First-principles data

r2SCAN meta-GGA gives diffusion of silicon atoms along the Σ9 coincidence-site-lattice symmetric tilt boundary (114)[1-10] in fcc rhodium (remark: this method missed its lab check) a segregation energy from its most stable site in bulk Rh (negative if bound) of -0.41 eV.